DFT results

* zinc-blende InP (space group F-43m), interstitial P: HSE06 hybrid DFT ZPL (h⁺ capture at q = 0) 0.73 eV, lattice relaxation energy for hole capture by the 0 charge state 0.60 eV, mean phonon energy ħω for hole capture at q = 0 22 meV, classical nonradiative hole-trapping barrier (defect charge 0 before capture) 0.01 eV
* monoclinic AuLa$_{2}$RhZn (space group P2$_{1}$/m), 197Au Mössbauer effect: r2SCAN meta-GGA electric quadrupole splitting at the gold nucleus -2.09 mm/s, EFG tensor eigenvalue V$_{zz}$ for Au -17.2 ×10²¹ V/m², Au-site field-gradient asymmetry parameter 0.96
* rhombohedral BaLa$_{2}$Ru (space group R3m): r2SCAN meta-GGA EFG tensor eigenvalue V$_{zz}$ for Ba 2.92 ×10²¹ V/m², Ba-site field-gradient asymmetry parameter 0.00, size of the Ba NMR quadrupolar coupling C$_{Q}$ 16.7 MHz, max. NQR freq. (Ba) 8.35 MHz, EFG tensor eigenvalue V$_{zz}$ for Ru -4.75 ×10²¹ V/m², Ru-site field-gradient asymmetry parameter 0.00
* cubic antiperovskite BiCa$_{3}$N, point defect C$_{\mathrm{N}}$, in the growth limit that most favours this defect: r2SCAN with HSE06 band edges energy of formation for net charge +1 with the electron chemical potential at the VBM 1.01 eV
* ScCo4Al8 (space group I4/mmm): r2SCAN meta-GGA Sc 3d electron count per atom (filled states) 2.0, occupied Sc 3d band centre relative to E$_{F}$ -2.07 eV, Co 3d electron count per atom (filled states) 8.0, occupied Co 3d band centre relative to E$_{F}$ -2.00 eV, Al 3p electron count per atom (filled states) 2.3, occupied Al 3p band centre relative to E$_{F}$ -4.01 eV
* PtSn$_{2}$/In$_{2}$AsP (001) metal-semiconductor junction: r2SCAN with HSE06 band edges (remark: this method failed its lab check) Φ$_{Bn}$ 0.09 eV, Φ$_{Bp}$ 0.66 eV
* Gd2YIrAu2In3 (space group Amm2): r2SCAN meta-GGA Gd-site field-gradient asymmetry parameter 0.82
* Cd2MnI6 (space group P-31m): r2SCAN + spin-orbit coupling m$_{L}$(Mn) with the spin axis along [0.94 0 1] 0.026 μ_B, m$_{L}$(Mn) with the spin axis along [−0.94 0 1] 0.026 μ_B
* orthorhombic AgBaO$_{9}$P$_{3}$ (space group P2$_{1}$2$_{1}$2$_{1}$), point defect La$_{\mathrm{Ba}}$, in the growth limit that most favours this defect: r2SCAN with HSE06 band edges (remark: further charges may be stable) energy of formation for net charge +1 with the electron chemical potential at the VBM -0.69 eV
* cubic Au$_{3}$HfTe$_{4}$ (space group P$\bar{4}$3m), 197Au Mössbauer effect: r2SCAN+rVV10 electric quadrupole splitting at the gold nucleus -0.93 mm/s, EFG tensor eigenvalue V$_{zz}$ for Au -8.77 ×10²¹ V/m², Au-site field-gradient asymmetry parameter 0.00
* Cu2ZrSeS2 (space group C2/m): r2SCAN + spin-orbit coupling (remark: The undoped crystal's own electrons and holes change the coefficient by 10 μV/K or more up to 10¹⁸ per cm³ at 600 K and up to 10¹⁹ at 900 K, and the second set's often at heavier doping and lower temperature too. Those values hang on the gap, and on giving electrons and holes the same relaxation time. r2SCAN usually makes a gap too narrow. HSE06 gives these bands a gap of 1.23 eV) conductivity-to-relaxation-time ratio (undoped, most conductive direction, 300 K) 7.2e-06 ×10¹⁸ per Ω m s, relaxation-time-normalized conductivity at room temperature (undoped, second-highest principal value) 2e-06 ×10¹⁸ per Ω m s
* triclinic Cl$_{6}$CsNp (space group P$\bar{1}$): r2SCAN+rVV10 shortest Np–Cl distance 2.52 angstrom, shortest Cs–Cl distance 3.65 angstrom
* cubic AlBa$_{2}$NbO$_{6}$ (space group Fm$\bar{3}$m), point defect Ti$_{\mathrm{Nb}}$, in the growth limit that most favours this defect: r2SCAN with HSE06 band edges E$_{form}$ (E$_{F}$ at midgap) 0.23 eV
* tetragonal Fe$_{4}$NbSi$_{2}$ (space group P4$_{2}$/mnm): r2SCAN + spin-orbit coupling orbital moment of Nb for c-axis magnetisation 0.012 μ_B, orbital moment of Fe for c-axis magnetisation 0.057 μ_B, orbital moment of Si for c-axis magnetisation -0.001 μ_B, Fe orbital magnetic moment (spin quantization axis along a) 0.064 μ_B, Si orbital magnetic moment (spin quantization axis along a) -0.002 μ_B
* SrLaO2(O2) (space group Cm): r2SCAN meta-GGA √⟨u²⟩ per Cartesian component for Sr at 0 K 0.041 angstrom, √⟨u²⟩ per Cartesian component for La at 0 K 0.034 angstrom, √⟨u²⟩ per Cartesian component for O at 0 K 0.068 angstrom
* MoCrB3 (space group Cmcm): r2SCAN + spin-orbit coupling Cr orbital magnetic moment (spin quantization axis along a) 0.003 μ_B, m$_{L}$(Cr) with the spin axis along [0 0.10 1] 0.002 μ_B
* Pd6AuBi3 (space group C2/m): r2SCAN meta-GGA EFG tensor eigenvalue V$_{zz}$ for Au -24.1 ×10²¹ V/m², Au-site field-gradient asymmetry parameter 0.76, size of the Au NMR quadrupolar coupling C$_{Q}$ 319 MHz, max. NQR freq. (Au) 174 MHz
* orthorhombic FeMn$_{3}$ (space group Pmmm): r2SCAN + spin-orbit coupling Fe orbital magnetic moment (spin quantization axis along a) 0.043 μ_B, orbital magnetic moment of iron with spins along the b axis 0.041 μ_B
* SrLaAl (space group Cmcm): r2SCAN meta-GGA E$_{coh}$ 3.36 eV/atom, total DOS at the Fermi energy 0.81 per eV per atom, band-structure Sommerfeld coefficient γ$_{band}$ 5.73 mJ/(mol K²), density ρ 3.64 g/cm^3
* orthorhombic HgO$_{3}$Zn$_{2}$ (space group Fdd2): r2SCAN meta-GGA √⟨u²⟩ per Cartesian component for Hg at 298 K 0.144 angstrom, √⟨u²⟩ per Cartesian component for Zn at 298 K 0.104 angstrom, √⟨u²⟩ per Cartesian component for O at 298 K 0.107 angstrom
* tetragonal Ag$_{3}$FeSc$_{4}$ (space group P4/mmm): r2SCAN meta-GGA mean spins by Hirshfeld partitioning (Fe) 2.13 μB
* trigonal MgS$_{5}$Zn$_{4}$ (space group P3m1), p-type carriers: r2SCAN + spin-orbit coupling Seebeck coefficient (1e+18 cm⁻³ doping, 300 K) 524 μV/K, Seebeck coefficient (1e+19 cm⁻³ doping, 300 K) 329 μV/K, Seebeck coefficient (1e+20 cm⁻³ doping, 300 K) 148 μV/K, Seebeck coefficient (1e+21 cm⁻³ doping, 300 K) 54 μV/K
* orthorhombic GaIr$_{2}$NiZn$_{2}$Zr$_{3}$ (space group Amm2): r2SCAN meta-GGA size of the Ir NMR quadrupolar coupling C$_{Q}$ 663 MHz, max. NQR freq. (Ir) 332 MHz
* chalcopyrite As$_{2}$BeGe, point defect v$_{\mathrm{As}}$: DD-RSH-CAM ε(0/1+) − E$_{v}$ 0.20 eV, donor ionization energy (0/1+) 1.10 eV, acceptor ionization energy (1-/0) 0.64 eV, E$_{c}$ − ε(1-/0) 0.65 eV
* monoclinic BaIr$_{2}$P$_{2}$ (space group C2/c): r2SCAN meta-GGA EFG tensor eigenvalue V$_{zz}$ for Ir 17.2 ×10²¹ V/m², Ir-site field-gradient asymmetry parameter 0.82
* orthorhombic Al$_{2}$IrY (space group Cmcm), 193Ir Mössbauer effect: r2SCAN meta-GGA electric quadrupole splitting at the iridium nucleus -1.17 mm/s, EFG tensor eigenvalue V$_{zz}$ for Ir -7.08 ×10²¹ V/m², Ir-site field-gradient asymmetry parameter 0.69
* YVO4 (space group I41/amd), Mo on V's site, in the growth that favours it most: r2SCAN with HSE06 band edges (remark: further charges may be stable) E$_{form}$ (E$_{F}$ at midgap) -0.90 eV
* BiITe/ZrSSe vdW heterojunction: r2SCAN+rVV10 with HSE06 band edges conduction band offset ΔE$_{c}$ (positive if lower in the bottom layer) 0.135 eV
* NaPdTeO6 (space group P-31c): HSE06 hybrid DFT size of the largest magnetic moment inside any oxygen atomic sphere 0.29 μ_B, size of the largest magnetic moment inside any palladium atomic sphere 0.24 μ_B
* tetragonal AuCa$_{5}$Pd$_{4}$ (space group P4/mmm), 197Au Mössbauer effect: r2SCAN meta-GGA electric quadrupole splitting at the gold nucleus -0.07 mm/s
* orthorhombic Ba$_{2}$SrZn$_{2}$ (space group Cmmm): r2SCAN meta-GGA magnetic moment 0.0 μB/atom
* CuMnO2 (space group C2/m): r2SCAN meta-GGA T$_{MFA}$ 165 K, Weiss temperature θ$_{W}$ -156 K